{"formula": "Al8SbAs7", "sg": "F-43m, No. 216", "case": "rhodium substitutional on aluminum (RhAl), site 16e of an ordered alloy, neighbours 3×As and 1×Sb, ⟨d⟩ = 2.49 Å", "xc": "r²SCAN with HSE06 band edges", "remark": "a charge may not be stable", "highest stable defect charge state [e]": 2}
{"formula": "a-GaZnO (Ga:Zn = 2:1)", "case": "O atom (neighbours Ga at 1.84 Å (which has 3 O), Zn at 1.86 Å (3 O), Zn at 1.93 Å (4 O); 2.34 Å from the defect) at an O vacancy (charge 0; the missing O was bonded to 2 Ga and 1 Zn; nearest metals Ga at 1.5 Å, Ga at 1.6 Å, Zn at 2.4 Å, Zn at 3.1 Å and Ga at 3.2 Å)", "xc": "HSE06 ΔSCF on r²SCAN geometries", "remark": "not checked against measurements; a learned potential made the glass", "O 1s chemical shift in binding energy, referenced to the average of all O sites in the defect-free film [eV]": -0.56}
{"formula": "gaseous PtHI(PF3)3", "xc": "ωB97X-D3(BJ)", "dipole moment [D]": 2.70}
{"formula": "GaN(0001), with three Cl for every four top Ga atoms", "case": "one impact of a neutral 15 eV Ar atom, incident along the normal, aimed at a point 0.1 Å from the highest Ga atom, on a line that passes 1.78 Å from Cl 1.8 Å above the top and 1.85 Å from Cl 1.8 Å above the top, slab at 0 K, at the moment of the greatest force on the projectile", "xc": "r²SCAN+rVV10 on r²SCAN geometries", "remark": "not checked against measurements; one trajectory, not a mean", "potential energy with respect to the substrate at rest and the projectile at infinite separation [eV]": 5.54}
{"formula": "wet-etch step in which aqueous OH⁻ breaks the Si-O bond of the SiO2 cluster model SiF3-OSi(OH)3", "case": "1 additional explicit water molecule(s), 1 M etchant, competing associative route other than the lowest path found", "xc": "PBE0-D3(BJ)/SMD//B3LYP-D4", "remark": "this method missed its lab check; with so few waters the barrier may be far off", "effective activation Gibbs energy at 25 °C (maximum rise above the lowest preceding minimum, reactants included) [kJ mol⁻¹]": 85.2}
{"formula": "polar orthorhombic (Pca21) ZrO2 with Y on 12.5% of the cation sites and compensating vacancies on 3.12% of the O sites", "case": "(001) film at -2% biaxial strain, one quasi-random Zr28Y4O62 cell", "xc": "PBEsol", "remark": "not checked against measurements; a more distorted form of the stress-free polar phase is lower", "cell length a [Å]": 5.163, "lattice constant b [Å]": 4.988, "c-axis lattice parameter [Å]": 5.213}
{"formula": "bare Ta(110)", "case": "reaction OMe* → H2C=O* + H* (ligand's decomposition on a metal; following MeOH → OMe* + H), 1.23 nm² cell", "xc": "transition-state theory on RPBE//r²SCAN+rVV10", "base-10 logarithm of the barrier-crossing rate constant in s⁻¹ at 100 °C": 1.7, "base-10 logarithm of the barrier-crossing rate constant in s⁻¹ at 200 °C": 4.0, "base-10 logarithm of the barrier-crossing rate constant in s⁻¹ at 300 °C": 5.4, "base-10 logarithm of the barrier-crossing rate constant in s⁻¹ at 400 °C": 6.5}
{"formula": "clean m-HfO2(-111)", "case": "Si atom (in SiH3; bonded to 3 H, and to O of the surface) of reacted SiH3Cl (split into SiH3 (on O) and Cl (on Hf)), adsorbate coverage of 0.76 per nm²", "xc": "r²SCAN+rVV10", "remark": "other products may be lower", "smallest bond length d(Si–H) [Å]": 1.48, "Si-H bond length (max) [Å]": 1.49, "silicon–oxygen bond distance to the surface [Å]": 1.64, "z coordinate relative to the highest non-hydrogen atom of the slab without adsorbate [Å]": 1.5}
{"formula": "rutile GeO2", "sg": "P42/mnm", "case": "vanadium (V, which isn't a vacancy) on Ge's site, net spin 0 μB at charge +1 and 1 μB at charge 0", "xc": "r2SCAN", "remark": "such barriers missed their lab check, and real ones can be far lower", "classical electron capture barrier at charge +1 from the configuration coordinate diagram [eV]": 0.57, "Marcus barrier for electron capture in charge state +1 [eV]": 0.62, "E_b,p (classical, CC diagram, q = 0 before capture) [eV]": 0.04, "Marcus activation energy for hole capture by the defect in charge state 0 [eV]": 0.04}
{"formula": "a-InGaO (In:Ga = 1:1)", "case": "O atom (bonded to 1 In and 3 Ga at 1.97 to 2.16 Å), undefected host, quenched structure no. 5", "xc": "HSE06 on r²SCAN geometries", "remark": "such values missed their lab check; a learned potential made the glass", "¹⁷O NMR quadrupolar coupling parameter C_Q [MHz]": 1.81}
{"formula": "diamond cubic Si", "case": "carbon-nitrogen pair (C_i–N_Si), total magnetic moment 0 μB for q = +1 and 1 μB for q = 0", "xc": "r2SCAN", "remark": "such values missed their lab check", "reorganisation energy λ for q = +1, starting at the q = 0 equilibrium geometry [eV]": 0.21, "Huang–Rhys factor in charge state +1, starting from the geometry of charge state 0": 8.6, "effective mode energy in charge state +1, one-dimensional +1/0 configuration coordinate [meV]": 24, "reorganisation energy λ for q = 0, starting at the q = +1 equilibrium geometry [eV]": 0.16, "Huang–Rhys factor in charge state 0, starting from the geometry of charge state +1": 5.3, "effective mode energy in charge state 0, one-dimensional +1/0 configuration coordinate [meV]": 29}
{"formula": "bixbyite In2O3", "case": "zinc-zinc pair (ZnIn–ZnIn), charge 0, on the In site with 6 O at 2.13 to 2.23 Å, atom: In with 5 O at 2.10 to 2.20 Å, 3.5 Å from the defect", "xc": "PBEsol ΔSCF on r²SCAN geometries", "remark": "such values missed their lab check, which had only other elements", "ΔE_B(In 3d) relative to the same site in the perfect lattice [eV]": 0.23, "In 3d core-level shift with respect to the site-averaged pristine bulk value [eV]": 0.24}
{"formula": "bare β-Ga2O3(010)", "case": "ordered monolayer of the sulfonic acid C8H18O3S (R-SO3H → RSO3* + H*, R = octyl, H* on a surface anion), molecular coverage 1.46 nm⁻², 1 per periodic cell", "xc": "optB88-vdW on rev-vdW-DF2 geometries", "remark": "not checked against measurements; the uncoated surface has a lower, rebuilt form", "reaction energy per molecule relative to the uncoated surface and gas-phase molecules (negative = favorable) [eV]": -4.59}
{"formula": "zinc-blende GaAs", "case": "lithium-silicon pair (Li_i–Si_As), charge 0, atom: Si with 4 Ga at 2.38 to 2.42 Å and 1 Li at 2.46 Å, part of the defect", "xc": "PBEsol ΔSCF on r²SCAN geometries", "remark": "such values missed their lab check; one k-point can split like atoms by about 0.3 eV; the frozen core may make Si's shifts 10 to 20% too large; less sure, as charge may have moved towards the hole", "Si 2p binding energy minus that of silicon substituting for gallium in charge state +1 [eV]": -2.30}
{"formula": "V_O near the a-ZrO2/a-Al2O3 interface", "case": "2.0 Å into a-ZrO2 from interface 1, 3 Zr neighbors, E_F = E_VBM(a-ZrO2), O2 molecule reference", "xc": "HSE06", "remark": "one site in one model; a lower electronic state wasn't relaxed; not converged with the cell's size; not checked against measurements", "defect formation energy in charge state -2 [eV]": 15.73}
{"formula": "surface reaction SiH3Cl* → SiH2Cl* + H* on silicon-terminated TaSi2(10-12) precovered with 3.9 N(CH3)2/nm²", "case": "surface cell area 1.53 nm²", "xc": "rev-vdW-DF2", "remark": "this method missed its lab check on clean surfaces' barriers; the surface itself rearranges; the layer rearranges into a higher form than its reference, and a lower one may exist; the saddle has no imaginary mode on a rigid slab", "reverse barrier referenced to the products adsorbed separately [eV]": 0.61}
{"formula": "F ingress at the Sc-terminated (010) face of ScSi", "case": "axes c < a < b, the most weakly bound atom of an adsorbed layer of 10.3 F atoms/nm² (6 per cell), with the others left on the surface, from its most stable site up to 2.15 Å deep to that 2.15 to 4.3 Å deep", "xc": "RPBE + harmonic transition-state theory on rescaled rev-vdW-DF2 geometries and vibrations", "remark": "not checked against measurements; metastable, as a structure with another adatom moved lies lower; a whole plane shifted sideways, so it may depend on the slab's size; a lower minimum on the outer side makes the barrier from there higher; the saddle leads to a state with a displaced host atom; the saddle leads to a state with another adatom moved", "log₁₀(k/s⁻¹) at 200 °C": 0.7, "log₁₀(k/s⁻¹) at 300 °C": 2.8, "log₁₀(k/s⁻¹) at 400 °C": 4.2}
{"formula": "the gas-phase dissociative electron attachment e⁻ + TiCp(OMe) → Ti(OMe) + Cp⁻", "xc": "CCSD(T)//ωB97X-D3(BJ)", "remark": "not checked against measurements; a ground state's spin is unsure", "thermochemical threshold E_th(0 K) [eV]": 3.09}
{"formula": "HfSiO4", "sg": "I41/amd", "case": "Ni on Hf's site, net spin 3 μB at charge -1 and 2 μB at charge -2", "xc": "HSE06", "trap level E_t − E_v (2-/-) [eV]": 1.65, "trap depth E_c − E_t (2-/-) [eV]": 5.60}
{"formula": "rutile SnO2", "sg": "P42/mnm, No. 136", "case": "cobalt substitutional on tin (CoSn), charge 0, spin 1/2, about D2h symmetry, nucleus: Sn with 6 O at 2.06 to 2.09 Å, 3.68 Å from the atom with the most spin, mean of 4 alike", "xc": "r²SCAN on HSE06 geometries", "local spin population from Voronoi analysis [electrons]": 0.000}
{"formula": "an intermediate of the gas-phase ligand exchange Si(OCH3)4 + SiH3N(CH3)2 → Si(N(CH3)2)(OCH3)3 + SiH3OCH3", "case": "singlet, with both the old and the new bonds", "xc": "ωB97X-D3(BJ)", "distance between the Si and O atoms that become bonded in the reaction [Å]": 1.89, "MBO of the Si–O bond that forms in the reaction": 0.56}
{"formula": "amorphous phase of In-Ga-Zn-O with 1:4:1 cation stoichiometry", "case": "O atom (bonded to 3 Ga; 3.63 Å from the defect) at an O vacancy holding one H (charge -1; as H on metal; the missing O was bonded to 2 Ga and 1 Zn; nearest metals Zn at 1.6 Å, Ga at 1.7 Å, Ga at 1.9 Å, Ga at 3.2 Å and Ga at 3.2 Å)", "xc": "r2SCAN", "remark": "such values missed their lab check; a learned potential made the glass; metals trap two of the electrons, and in HSE06 such forms are almost never as stable as charge +1", "¹⁷O NMR quadrupolar coupling parameter C_Q [MHz]": 5.21, "quadrupole asymmetry parameter η": 0.04}
{"formula": "interstitial O near the interface of nitrided SiO2 on Si(110)", "case": "9.4 Å into the Si from interface 2, bonded to 2 Si at charge 0", "xc": "HSE06", "remark": "one site in one model", "total spin magnetic moment (q = 0) [Bohr magnetons]": 0.00, "O–Si bond length, the shortest bond of the O atom, in charge state 0 [Å]": 1.616, "IAO partial charge on O (charge state 0) [e]": -0.92}
{"formula": "the reaction Ta(CH3)3Cl2* → Ta(CH3)2Cl2* + CH3* on Al-terminated Al3Ta(110) precovered with 17.9 Ta per nm²", "case": "1.4 nm² cell", "xc": "rev-vdW-DF2", "remark": "this method missed its lab check on clean surfaces' barriers; it binds differently on the clean surface; DFT didn't follow the whole path; the clean surface's value is doubtful; further bonds break past the saddle", "transition-state destabilisation relative to the clean surface, both energies referenced to the gas (positive = less stable) [eV]": -4.94}
{"formula": "otherwise hydrogen-passivated Si0.5Ge0.5(001)-2×1 surface", "case": "band of the antisymmetric deformation of GeH3 bonded to Si (4 modes per cell) at the reacting site after the step Ge2H6(g) → GeH3* + GeH3* (at the two atoms of one dimer (bare Si and bare Si)), cell area 2.5 nm²", "xc": "r²SCAN+rVV10", "remark": "not checked against measurements; the product may have lower forms", "infrared intensity per cell for polarization perpendicular to the surface [km/mol]": 2.8}
{"formula": "single interstitial Ni atom in a-ZrO2", "case": "charge state q = 0, lowest-energy site per supercell, averaged over supercells", "xc": "DD-PBE0 on r²SCAN geometries", "remark": "not checked against measurements; a learned potential made the glass", "E_sol vs. isolated Ni atom [eV]": -2.14}
{"formula": "Ag", "sg": "Fm-3m", "case": "in shear on (001) along [110], other stresses relaxed", "xc": "PBEsol", "remark": "not checked against measurements; in r2SCAN an instability sets in before the peak", "engineering shear strain at peak shear stress [%]": 21}
{"formula": "Si2N2O with an amorphous structure", "case": "reaction Si-O + H2S → Si-SH + H-O of one molecule with one Si-O bond, transition state for one representative 1.64 Å bond, attacked Si coordinated to 1 O and 3 N, leaving O coordinated to 2 Si at 133° to that bond", "xc": "r²SCAN+rVV10", "remark": "a learned potential made the glass; the attacked bond doesn't fully break", "net atomic charge on the attacked Si (Bader) [e]": 3.01, "q_Bader(leaving O) [e]": -1.54, "Bader charge of the sulfur from the molecule [e]": -0.53, "QTAIM charge of the transferred H atom [e]": 0.59}
{"formula": "gas-phase dissociative electron attachment e⁻ + Nb(tBu)F4 → Nb(tBu)F3 + F⁻", "xc": "r²SCAN-D4//ωB97X-D3(BJ)", "remark": "not checked against measurements", "thermochemical threshold E_th(0 K) [eV]": 2.25}
{"formula": "amorphous In-Ga-Zn oxide (In:Ga:Zn = 1:3:6)", "case": "In atom (bonded to 5 O; to 6 O without the defect; 2.59 Å from the defect) at an O vacancy holding two H (charge +2; as one H on metal and a hydroxyl; the missing O was bonded to 3 In and 1 Zn; nearest metals In at 2.2 Å, In at 2.4 Å, Zn at 2.5 Å, In at 3.1 Å and In at 3.2 Å)", "xc": "r2SCAN", "remark": "such values missed their lab check, which had only other elements; a learned potential made the glass", "¹¹⁵In quadrupole coupling C_Q (eQV_zz/h) [MHz]": 256, "quadrupole asymmetry parameter η": 0.88}
{"formula": "bare Co(0001)", "case": "Si atom (in ClHSi; bonded to H and Cl, and to 3 Co of the surface) of reacted SiH3Cl (split into ClH2Si (on Co) and H (on Co)), coverage 1.19 per nm²", "xc": "r²SCAN+rVV10", "remark": "other products may be lower", "length of the Si–H bond [Å]": 1.71, "length of the Si–Cl bond [Å]": 2.04, "shortest adsorbate–surface Si–Co distance [Å]": 2.21, "maximum Si–Co bond distance to the substrate [Å]": 2.25, "z coordinate relative to the highest non-hydrogen atom of the slab without adsorbate [Å]": 1.8}
{"formula": "insertion reaction RuCl4 + SiF2 → Ru(SiClF2)Cl3 in the gas phase", "xc": "PBE0-D3(BJ)//ωB97X-D3(BJ)", "remark": "the same calculation in ωB97M-V missed its lab check on transition metals' reaction enthalpies; a ground state's spin is unsure", "ΔH_r(T = 298 K) [kJ mol⁻¹]": -283.2}